DFT results

Crystal, Space group, Case, Method, Remark, Result
amorphous In-Ga-Zn oxide (In:Ga:Zn = 4:1:1), -, "H atom (of a hydroxyl; nearest O at 0.974 and 2.45 Å; its O has In at 2.20 Å (which has 6 O), Zn at 2.23 Å (4 O), In at 2.33 Å (6 O)) at interstitial H (charge +1; as a hydroxyl; nearest metals In at 2.6 Å, Zn at 2.6 Å, In at 2.7 Å, In at 2.8 Å and Ga at 3.2 Å)", LAK on r2SCAN geometries, "such values missed their lab check, which had only other elements; a learned potential made the glass", C_Q(²H) 0.281 MHz; asymmetry parameter η of the electric field gradient tensor 0.01
bilayer of a-HfO2 on top of a-InGa3Zn2O8, -, Ga atom (bonded to 3 O at 1.75 to 1.83 Å and 1 F at 1.92 Å; bonded to the added F; 1.1 Å into the amorphous InGa3Zn2O8 from the interface) at an O vacancy with added F (charge +1; 0.8 Å into the amorphous InGa3Zn2O8 from the interface) in a stack, r2SCAN ΔSCF on HSE06 geometries, atoms' shifts narrowly missed their lab check; one small model of the interface; includes a wider rearrangement of the stack, Ga 2p binding energy shift with respect to the same atom without the defect 0.79 eV
"CH3CCH on Ni-terminated δ-Ni2Si(100), axes b < a < c", -, -, detailed balance with unit sticking on rev-vdW-DF2, this method missed its lab check on binding energies, log₁₀ of the desorption rate coefficient in s⁻¹ at 200 °C -3.2; log₁₀ of the desorption rate coefficient in s⁻¹ at 300 °C 0.3; log₁₀ of the desorption rate coefficient in s⁻¹ at 400 °C 2.8
a free-standing (100) film of 2 cation layers cut from polar orthorhombic (Pca21) ZrO2, -, "polar axis c, with 2 × (O replaced by 2 F) on each face per 26 Å² cell", r2SCAN on r2SCAN+rVV10 geometries, "not checked against measurements; rough, as the bare film leaves this phase", "substitution energy per O replaced with 2 F, relative to the clean slab, with HF as reactant and H2O as by-product (negative if exothermic) -2.061 eV"
cleavage of the Ge–Si bond by HF in water for the Ge(SiH3)F2-SiH3 cluster model of SiGe, -, "microsolvated by 3 additional H2O, c(etchant) = 1 mol/L, direct path without an adduct", ωB97M-V/SMD//B3LYP-D4, this method missed its lab check, "complexation free energy at 25 °C (reactant complex minus separated reactants) 16.8 kJ mol⁻¹; Gibbs energy of activation Δ‡G with respect to the separate reactants (Ge-F forms as Ge-Si breaks, transfer of 3 H, T = 25 °C) 161.0 kJ mol⁻¹; G(product complex) − G(separated reactants) at 25 °C -12.9 kJ mol⁻¹"
Sn-alloyed polar Pca2₁ ZrO2 with Sn on 18.8% of cation sites, -, "no applied stress, one quasirandom Zr26Sn6O64 supercell, single-domain homogeneous reversal by way of the T phase (P4_2/nmc)", r2SCAN+rVV10, -, mean displacement of the anion sublattice relative to the cation sublattice 0.495 Å; Z* of an anion averaged over its travel -1.92 e
gas-phase ion-pair formation e⁻ + Ni(MeCp) → Ni⁺ + MeCp⁻ + e⁻, -, -, r2SCAN-D4//ωB97X-D3(BJ), not checked against measurements, thermochemical onset at 0 K 9.40 eV
InGaZnO4, P2/m, "vacancy of Ga, Ga and Zn ordered in rows, charge -2, spin 1/2, about Cs symmetry, nucleus: In with 6 O at 2.10 to 2.25 Å, 3.49 Å from the atom with the most spin", PBEsol on HSE06 geometries, "this charge is never the stable one; a lower, rearranged state exists; the state is in doubt; the isotropic part lacks core polarization", "indium-115 isotropic HFC constant -18.6 MHz; axial component of the ¹¹⁵In hyperfine tensor, (A∥ − a_iso)/2 0.05 MHz"
amorphous In-Ga-Zn oxide (In:Ga:Zn = 1:1:4), -, "O atom (bonded to 2 In and 2 Zn; 3.51 Å from the defect) at an O vacancy (charge +2; the missing O was bonded to 2 In, 1 Ga and 1 Zn; nearest metals In at 1.9 Å, Zn at 2.0 Å, Ga at 2.4 Å, In at 2.6 Å and Zn at 3.2 Å)", LAK on r2SCAN geometries, such values missed their lab check; a learned potential made the glass, oxygen-17 quadrupolar coupling C_Q 2.50 MHz
gas-phase dissociative electron attachment e⁻ + RuMe → Ru⁻ + CH3, -, -, CCSD(T)//ωB97X-D3(BJ), not checked against measurements; an atom's spin-orbit lowering may be too small, thermochemical onset at 0 K 1.20 eV
OH-terminated amorphous Al2O3 (7.2 OH nm⁻²), -, "reaction [C5H7O2]* + AlMe2(OiPr) → Me* + [C5H7O2]AlMe(OiPr)* (AlMe2(OiPr) = isopropoxodimethylaluminium) at a full inhibitor layer of acetylacetone (enol) (bound by Hacac + OH* → C5H7O2* + H2O; 3.6 per nm²), 1.11 nm² supercell", rev-vdW-DF2//r2SCAN+rVV10, not checked against measurements; a higher saddle may lie on the way; an unconfirmed saddle; one patch of a glass that a learned potential made; the slab has a lower form, saddle-point energy relative to the isolated reactants 0.84 eV; activation energy from the adsorbed state 2.28 eV
SiF2N(CH3)2_ads → SiFN(CH3)2_ads + F_ads on silicon-terminated CoSi2(111), -, -, harmonic transition-state theory on RPBE//rev-vdW-DF2, -, "log10 k_fwd (s⁻¹) at 200 °C 3.5; log10 k_fwd (s⁻¹) at 300 °C 5.2; log10 k_fwd (s⁻¹) at 400 °C 6.4; log₁₀(k_−1/s⁻¹), reverse step, per site with θ = 1 for each reacting adsorbate, T = 300 °C 11.1"
amorphous In-Zn oxide (In:Zn = 5:1), -, "O atom (bonded to 3 In; 1.76 Å from the defect) at an O vacancy (charge +2; the missing O was bonded to 4 In; nearest metals In at 2.3 Å, In at 2.5 Å, In at 2.6 Å, In at 2.7 Å and Zn at 3.2 Å)", HSE06 on r2SCAN geometries, such values missed their lab check; a learned potential made the glass, oxygen-17 quadrupolar coupling C_Q 6.11 MHz
interstitial B at the coincidence interface of RhAl(110) with O-terminated α-quartz SiO2(0001), -, "most stable interstitial site, one solute atom per 1.25 nm², matched at 10:6 surface cells, rotated by 0°, SiO2 strained by 0.9% and -1.1%", DFT-r2SCAN, "not checked against measurements; an idealized interface, with no sites tried inside the SiO2; the partner has distorted; a lower structure may exist", segregation energy relative to an interstitial site in bulk RhAl (negative = favourable) -4.96 eV
the gas-phase dissociative electron attachment e⁻ + Si(NMe2)2(NEtMe) → Si(NMe2)2 + NEtMe⁻, -, -, ωB97M-V//ωB97X-D3(BJ), not checked against measurements, thermochemical onset at 0 K 1.29 eV
gas-phase reaction NH3 + Si(OH)3(Si(OH)3) → SiH(OH)3 + Si(OH)3(NH2), -, "second reactant: a molecular model of an oxygen vacancy, which is an Si-Si bond; surface modeled: silica", ωB97M-V//ωB97X-D3(BJ), "another of the model's groups binds in the highest saddle, which may lie too low", Eckart tunnelling factor κ at 100 °C for the highest TS 1; Eckart tunnelling factor κ at 200 °C for the highest TS 1; Eckart tunnelling factor κ at 300 °C for the highest TS 1; Eckart tunnelling factor κ at 400 °C for the highest TS 1
isolated system of one neutral bromine atom and one neutral rhenium atom, -, "state: lowest found, energy reference: free atoms", scalar-relativistic Hartree-Fock, "not checked against measurements; lacks spin-orbit coupling, which matters here", interaction energy at a separation of 1.8 Å 5.771 eV; interaction energy at a separation of 2 Å 0.847 eV; interaction energy at a separation of 2.2 Å -1.503 eV
the reaction SiCl2(CH3)2* → SiCl(CH3)2* + Cl* on Ru(0001), -, -, harmonic transition-state theory on r2SCAN+rVV10//rev-vdW-DF2, the same calculation in rev-vdW-DF2 missed its lab check on barriers, "log10 k_fwd (s⁻¹) at 200 °C 5.3; log10 k_fwd (s⁻¹) at 300 °C 6.5; log10 k_fwd (s⁻¹) at 400 °C 7.4; log₁₀(k_−1/s⁻¹), reverse step, per site with θ = 1 for each reacting adsorbate, T = 300 °C -9.1; log10 of the reactive sticking coefficient at 300 °C -2.1"
diplatinum silicide, I4/mmm, "vacancies created by randomly removing Pt atoms, Pt-site fraction 9%, overall site fraction 6.1/100", r2SCAN on PBEsol geometries, "even the perfect host changes shape in PBEsol, so it may not keep this structure", approximate Si share of the projected DOS at the Fermi level 10 %; approximate Pt share of the projected DOS at the Fermi level 90 %
substitutional S on W sites at the (114)[1-10] symmetric tilt grain boundary of C11b-WSi2, -, "on the most open W site of the GB, 1 solute/0.82 nm²", DFT-r2SCAN, not checked against measurements; the solute relaxes over 1 Å off that site, "solute binding energy relative to a substitutional site in bulk WSi2, negative if bound -2.27 eV"
"AlN (wurtzite), Mg content 25% and Ta content 12.5% of cation sites", -, "(0001) film, +1% epitaxial strain, one Al30Mg12Ta6N48 SQS supercell, single-domain state", r2SCAN+rVV10, this method missed its lab check, "substrate-clamped piezoelectric constant d33,f in the out-of-plane direction 11.77 pm/V"
B⁻ + H channel of DEA to gaseous BH, -, -, B2GP-PLYP-D3(BJ)//ωB97X-D3(BJ), not checked against measurements, thermochemical onset at 0 K 3.18 eV
[FeCl2(H2O)4]+ in water, -, "sextet state, octahedral geometry", B3LYP-D4/C-PCM with 12 explicit outer waters, -, average iron–chlorine bond length 2.301 Å; mean Fe–O(water) bond distance 2.115 Å; number of hydrogen bonds donated to outer-sphere water molecules 7; number of H-bonds accepted by the solute from the outer waters 3
rhodium metal, Fm-3m, "freestanding 0.76 nm thick membrane with (100) surface orientation, made, 4 atomic planes, ordered array of 6.9 N adatoms per nm² on the upper surface, at 300 K, current flow in the [011] direction", RPBE on rescaled r2SCAN geometries, not checked against measurements; for the clean film: functionals differ widely on its moments, ballistic conductance normalised by that of the bare film for the same transport direction 0.618
NiSi2, Fm-3m, vacancy of Ni, DFT-r2SCAN, not checked against measurements, "relaxation volume -5.6 Å^3; slope of the defect formation energy versus biaxial strain in the (001) plane (tensile positive) 35 meV/%; dE_f/dε (uniaxial stress ∥ [100], tensile ε > 0) 10 meV/%"
gaseous FeCl2(CO)2⁻, -, "quartet, anion of: dicarbonyldichloroiron", PBE0-D3(BJ)//ωB97X-D3(BJ), -, doublet-state electronic energy with respect to the quartet state 0.44 eV
gas-phase dissociative electron attachment e⁻ + WF6(NMe3) → WF5(NMe3) + F⁻, -, -, PBE0-D3(BJ)//ωB97X-D3(BJ), not checked against measurements, thermochemical onset at 0 K 0.50 eV
4H-silicon carbide, P63mc, "N in an interstitial position adjacent to N replacing C, 4H polytype, charge +1, spin 1/2, on the quasi-cubic site of C, about Cs symmetry, nucleus: Si with 1 N at 1.72 Å and 3 C at 1.84 to 1.90 Å, 2.51 Å from the atom with the most spin", DFT-HSE06, the isotropic part lacks core polarization, weakest principal silicon-29 hyperfine coupling -65.9 MHz; ²⁹Si hyperfine parameter A_2 (principal values ordered by magnitude) -65.9 MHz; largest-magnitude principal value of the ²⁹Si hyperfine tensor -79.5 MHz
"amorphous mixed oxide of indium, gallium and zinc in the atomic proportions 4:2:3", -, "O atom (bonded to 3 In and 1 Ga; 3.76 Å from the defect) at an O vacancy holding one H (charge +1; as H on metal; the missing O was bonded to 2 In and 2 Zn; nearest metals Zn at 1.8 Å, Zn at 1.9 Å, In at 2.0 Å, In at 2.6 Å and In at 3.7 Å)", DFT-r2SCAN, such values missed their lab check; a learned potential made the glass, oxygen-17 quadrupolar coupling C_Q 2.34 MHz; asymmetry parameter η of the electric field gradient tensor 0.19
adsorbed Zn(C2H5)(hfac) on iridium (111), -, hfac: hexafluoroacetylacetonate, rev-vdW-DF2, "this method missed its lab check; some starts fell apart, so it may be short-lived", "adsorption energy ΔE_ads (exothermic negative) -2.58 eV; reaction energy of formation from solid zinc and the gases CH4, H2O, HF and H2 8.69 eV"
pristine tungsten (110) substrate, -, "O atom (in C5MoO5; bonded to C, and to W of the surface; one of 2 alike) of reacted Mo(CO)6 (split into C5MoO5 (on W) and CO (on W)), coverage 0.88 × 10¹⁴ cm⁻²", r2SCAN on r2SCAN+rVV10 geometries, other products may be lower, "net Bader charge of the oxygen atom in the ground state -1.11 e; Bader charge on O in the core-hole state, including the charge of the hole -0.74 e; adsorbate Bader electron gain in the core-hole state (overstates charge transfer) 0.87"
"(100) crystal plane of beta-phase ZrF4, as a surface", -, "reaction Zr* + F* + Sn(acac)2(g) → Zr(acac)* + SnF(acac)(g) at a top Zr atom (originally bonded to 6 F), 1.54 nm² surface cell", rev-vdW-DF2//r2SCAN+rVV10, not checked against measurements, energy change on ligand uptake -1.13 eV